DFT results

Task: estimate the HSE06 hybrid DFT result for BeP2 (beryllium diphosphide) (I-42d).
Answer: volume 14 Å³ per atom

Task: estimate the r2SCAN meta-GGA result for Sc4Sb3Se (Cmmm).
Answer: density 5.35 g/cm³, energy above competing phases 15 meV/atom, cohesive energy 4.58 eV/atom and states at Fermi level 0.29 per eV per atom